We ran transition-state theory on optB88-vdW//r²SCAN+rVV10 on the reaction O-H* + RuCpEt(CO)2 → O-Ru(C5H5)(CO)2* + C2H6 (RuCpEt(CO)2 = dicarbonyl(cyclopentadienyl)(ethyl)ruthenium) on methylated amorphous SiO$_{2}$ with 2.8 × 10¹⁴ Si-CH$_{3}$/cm² and 1.4 × 10¹⁴ OH/cm² (SiOCH model) (1.45 nm² surface unit cell, gas-phase pressure of 10 Pa) (remark: r2SCAN+rVV10 missed its lab check on sticking probabilities; a lower path may exist; one patch of a glass that a learned potential made; the slab may have a lower form; with estimated vibrations) and found that its log10 of the first-order rate constant for reaction of the adsorbed species, in s⁻¹, at 250 °C is -1.1.

We ran transition-state theory on HSE06-D3(BJ)//r²SCAN+rVV10 on the reaction [C2H3O2]* + Ti(NMe2)4 → NMe2* + [C2H3O2]Ti(NMe2)3 (Ti(NMe2)4 = tetrakis(dimethylamido)titanium) at a full inhibitor layer of acetic acid (bound by AcOH + NH2* → C2H3O2* + NH3; 4.3 per nm²), less one molecule per cell, on a-Si$_{3}$N$_{4}$ surface bearing 4.3 NH$_{2}$ groups and 4.3 NH groups per nm² (1.16 nm² surface unit cell, gas-phase pressure of 10 Pa) (remark: not checked against measurements; its edge-sharing tetrahedra may be unusually reactive; one patch of a glass that a learned potential made; the slab has a lower form; with estimated vibrations) and found that its log10 of the first-order rate constant for reaction of the adsorbed species, in s⁻¹, at 250 °C is -18.8.

When the reaction O-H* + Mo(PhEt)2 → O-Mo(PhEt)(PhEt·H)* (Mo(PhEt)2 = bis(ethylbenzene)molybdenum) at a full inhibitor layer of acetic acid (bound by AcOH + OH* → C2H3O2* + H2O; 5.4 per nm²), less one molecule per cell, on amorphous Al$_{2}$O$_{3}$ surface bearing 7.2 OH groups per nm² (1.11 nm² surface unit cell, gas-phase pressure of 10 Pa) is calculated with transition-state theory on HSE06-D3(BJ)//r²SCAN+rVV10 (remark: not checked against measurements; a surface atom is drawn up, over an unknown barrier; an unconfirmed saddle; one patch of a glass that a learned potential made; the reference layer relaxed to a lower form; the slab has a lower form; with estimated vibrations), the log10 of the first-order rate constant for reaction of the adsorbed species, in s⁻¹, at 250 °C is -16.2.

When the reaction O-H* + Ru(EtCp)2 → O-Ru(EtCp)* + EtCpH (Ru(EtCp)2 = bis(ethylcyclopentadienyl)ruthenium) at a full inhibitor layer of ethanol (bound by EtOH + OH* → C2H5O* + H2O; 5.9 per nm²) on amorphous HfO$_{2}$ surface bearing 6.7 OH groups per nm² (1.19 nm² surface unit cell, gas-phase pressure of 10 Pa) is calculated with transition-state theory on optB88-vdW//r²SCAN+rVV10 (remark: not checked against measurements; from a constrained structure, not a true saddle; one patch of a glass that a learned potential made; with estimated vibrations), the log10 of the first-order rate constant for reaction of the adsorbed species, in s⁻¹, at 250 °C is -51.6.